When chalcopyrite ZnSiN2 (-2% biaxial strain in the (110) plane) is calculated with r2SCAN meta-GGA, the a is 4.426 Å, the cell length c is 8.133 Å, the ρ_calc is 5.067 g cm⁻³, the average nearest-neighbor distance is 1.798 Å, the shortest Si–X distance (X in the first shell) is 1.729 Å and the maximum first-shell Si–neighbour separation r_max is 1.737 Å.
Experimentally, unstrained CdTe (cubic, F-43m) has a band gap of 1.45 eV. We ran GGA-PBEsol on zincblende CdTe in F-43m (-2% biaxial strain in the (111) plane) and found that its calculated direct gap Eg,dir is 0.626 eV.
We ran rVV10 on SrOBr in C2/m (at 1.5 GPa) and found that its softest optical mode frequency at q = 0 (negative if unstable) is 64.43 1/cm.
We ran HSE06 hybrid DFT on CaAgCuSi2 in I-4m2 (at 6 GPa) and found that its volume is 16.8 A^3/atom.
We ran r2SCAN+SOC on Ga3Au6Nb2Ta in Cmmm and found that its density of states N(E) averaged over approximately EF ± 0.4 eV is 0.480 states/eV per atom and its mixing energy relative to NbAu2Ga and TaAu2Ga in the P4/mmm structure is -0.574 meV/atom.
We ran r2SCAN+SOC on Ga3InPt4Ge4 in P-43m and found that its density of states N(E) averaged over approximately EF ± 0.4 eV is 0.287 states/eV per atom.
We ran HSE06 hybrid DFT on AuLiCs2F6 in I4/mmm (+6.75% shear strain between [110] and [001]) and found that its calculated band gap is 3.73 eV.
We ran GGA-PBEsol on CuBaGe3 in I4mm (on the lattice of BaAuGe3) and found that its softest optical mode frequency at q = 0 (negative if unstable) is 88.62 1/cm.